Simulation summary

| Compound | Space group | Theory | Formation energy [eV atom⁻¹] |
|---|---|---|---|
| Al3InAsSb3 | R3m, No. 160 | MACE-MPA-0+D3(BJ) (machine-learned potential) | -0.1 |
| Ga2AlSbAs2 | C2, No. 5 | LDA | -0.3 |